{"formula": "MoWN2Br2", "sg": "No. 187", "case": "in the WMoN2Cl2 lattice", "xc": "LDA", "mean density of states in a window of roughly ±0.2 eV centred on EF [states/eV per atom]": 0.606}
{"formula": "ordered Sn0.4Si0.1Ge0.5", "sg": "No. 44", "case": "+3% equibiaxial strain in (001), other strain components zero", "xc": "rev-vdW-DF2", "mean density of states in a window of roughly ±0.2 eV centred on EF [states/eV per atom]": 0.112}
{"formula": "NbVSe4", "sg": "No. 187", "case": "-1.6% (0001) biaxial strain", "xc": "LDA", "mean density of states in a window of roughly ±0.2 eV centred on EF [states/eV per atom]": 0.810, "spin polarization near EF [%]": -12.90, "maximum local spin moment [μ_B]": 0.622}
{"formula": "Cu2C", "sg": "Pnnm", "xc": "PBEsol", "mean density of states in a window of roughly ±0.2 eV centred on EF [states/eV per atom]": 0.475}
{"formula": "OsMg4N4", "sg": "No. 215", "xc": "PBE", "mean density of states in a window of roughly ±0.2 eV centred on EF [states/eV per atom]": 0.513, "spin polarization near EF [%]": -31.42}
{"formula": "RuTiCa2O6", "sg": "No. 87", "xc": "PBEsol", "remark": "doubtful: the cells may be in different spin or electronic states, so their differences needn't come from the stated change", "mean density of states in a window of roughly ±0.2 eV centred on EF [states/eV per atom]": 0.634}
{"formula": "MnPdCo2", "sg": "No. 11", "xc": "r2SCAN", "mean density of states in a window of roughly ±0.2 eV centred on EF [states/eV per atom]": 0.838, "spin polarization near EF [%]": -52.83, "maximum local spin moment [μ_B]": 3.097}
{"formula": "Sn2GeGa", "sg": "No. 8", "xc": "PBE", "mean density of states in a window of roughly ±0.2 eV centred on EF [states/eV per atom]": 0.423, "⟨vF⟩ [10⁵ m/s]": 9.362}
{"formula": "AgMo", "sg": "No. 51", "xc": "PBE+rVV10L", "mean density of states in a window of roughly ±0.2 eV centred on EF [states/eV per atom]": 0.828, "⟨vF⟩ [10⁵ m/s]": 3.828}
{"formula": "GaBPSb", "sg": "No. 25", "xc": "PBE", "mean density of states in a window of roughly ±0.2 eV centred on EF [states/eV per atom]": 0.380, "⟨vF⟩ [10⁵ m/s]": 7.033}
{"formula": "Cd2RhMn", "sg": "No. 225", "case": "3 GPa", "xc": "r2SCAN", "mean density of states in a window of roughly ±0.2 eV centred on EF [states/eV per atom]": 0.583, "⟨vF⟩ [10⁵ m/s]": 5.635, "spin polarization near EF [%]": -24.65, "maximum local spin moment [μ_B]": 4.065}
{"formula": "WZrHfN3", "sg": "No. 156", "xc": "LDA", "mean density of states in a window of roughly ±0.2 eV centred on EF [states/eV per atom]": 0.442}
{"formula": "Nb2SnPbO6", "sg": "No. 123", "case": "+2.4% (100) biaxial strain", "xc": "PBE", "mean density of states in a window of roughly ±0.2 eV centred on EF [states/eV per atom]": 0.430}
{"formula": "WTiO5", "sg": "No. 38", "case": "+4.5% [001] uniaxial strain, lateral dimensions fixed", "xc": "PBEsol", "remark": "doubtful", "mean density of states in a window of roughly ±0.2 eV centred on EF [states/eV per atom]": 0.085}
{"formula": "Mo2WHfN4", "sg": "No. 10", "case": "+1.5% equibiaxial strain in (100), other strain components zero", "xc": "vdW-DF-cx", "mean density of states in a window of roughly ±0.2 eV centred on EF [states/eV per atom]": 0.457}
{"formula": "ordered Al0.5In0.5As", "sg": "No. 164", "case": "2 GPa", "xc": "r2SCAN", "mean density of states in a window of roughly ±0.2 eV centred on EF [states/eV per atom]": 0.441}
{"formula": "ordered Ta0.2Nb0.8N", "sg": "No. 166", "case": "16 GPa", "xc": "PBEsol", "mean density of states in a window of roughly ±0.2 eV centred on EF [states/eV per atom]": 0.430}
{"formula": "InBAs2", "sg": "No. 115", "xc": "PBE", "remark": "doubtful", "mean density of states in a window of roughly ±0.2 eV centred on EF [states/eV per atom]": 0.050}
{"formula": "PbWS3Se", "sg": "P3m1", "case": "at 3 GPa", "xc": "r2SCAN", "mean density of states in a window of roughly ±0.2 eV centred on EF [states/eV per atom]": 0.566}
{"formula": "Ni2Pt", "sg": "No. 164", "xc": "PBE", "mean density of states in a window of roughly ±0.2 eV centred on EF [states/eV per atom]": 1.667, "⟨vF⟩ [10⁵ m/s]": 2.732, "spin polarization near EF [%]": -76.16, "maximum local spin moment [μ_B]": 0.759}
{"formula": "half-Heusler MnPdSb", "sg": "F-43m", "xc": "r2SCAN", "mean density of states in a window of roughly ±0.2 eV centred on EF [states/eV per atom]": 0.300, "⟨vF⟩ [10⁵ m/s]": 8.600, "spin polarization near EF [%]": 35.62, "maximum local spin moment [μ_B]": 4.188, "lab value": "ordered moment 3.95 μB (half-Heusler, for Mn, spin moment only, XMCD sum rules)"}
{"formula": "W3Re", "sg": "P2/m", "xc": "r2SCAN", "mean density of states in a window of roughly ±0.2 eV centred on EF [states/eV per atom]": 0.644, "⟨vF⟩ [10⁵ m/s]": 6.454}
{"formula": "SnInAu6", "sg": "No. 123", "xc": "rSCAN", "mean density of states in a window of roughly ±0.2 eV centred on EF [states/eV per atom]": 0.312}
{"formula": "Ni3LaB2", "sg": "No. 191", "xc": "r2SCAN", "mean density of states in a window of roughly ±0.2 eV centred on EF [states/eV per atom]": 0.687}
{"formula": "Bi2Sb", "sg": "C2/m", "case": "-1% uniaxial strain along [001]", "xc": "PBEsol", "remark": "doubtful", "mean density of states in a window of roughly ±0.2 eV centred on EF [states/eV per atom]": 0.105}
{"formula": "AuCu2Cl3", "sg": "No. 164", "xc": "PBE", "remark": "doubtful", "mean density of states in a window of roughly ±0.2 eV centred on EF [states/eV per atom]": 0.335}
{"formula": "Pt2CeSi2", "sg": "No. 129", "xc": "PBE", "mean density of states in a window of roughly ±0.2 eV centred on EF [states/eV per atom]": 1.082}
{"formula": "SnPbCu2Te4", "sg": "No. 82", "case": "+0.8% (100) biaxial strain", "xc": "PBE+D3", "mean density of states in a window of roughly ±0.2 eV centred on EF [states/eV per atom]": 0.561, "strain energy Es [meV per atom]": -0.457, "average of the two in-plane principal stresses (tension taken as positive) [GPa]": 0.219}
{"formula": "CsLaSi4", "sg": "Pmmm", "xc": "PBEsol", "mean density of states in a window of roughly ±0.2 eV centred on EF [states/eV per atom]": 0.314}
{"formula": "RuRhCo2", "sg": "P3m1", "case": "-1.5% biaxial strain in the (0001) plane", "xc": "PW91", "mean density of states in a window of roughly ±0.2 eV centred on EF [states/eV per atom]": 1.038, "⟨vF⟩ [10⁵ m/s]": 3.735, "spin polarization near EF [%]": -6.77, "maximum local spin moment [μ_B]": 1.679}
{"formula": "V2SnCGe2", "sg": "No. 119", "xc": "PBE", "mean density of states in a window of roughly ±0.2 eV centred on EF [states/eV per atom]": 0.634}
{"formula": "IrMoO5", "sg": "Amm2", "case": "-2.4% biaxial strain in the (001) plane", "xc": "LDA", "mean density of states in a window of roughly ±0.2 eV centred on EF [states/eV per atom]": 0.262, "strain energy Es [meV per atom]": 30.27, "average of the two in-plane principal stresses (tension taken as positive) [GPa]": -16.71}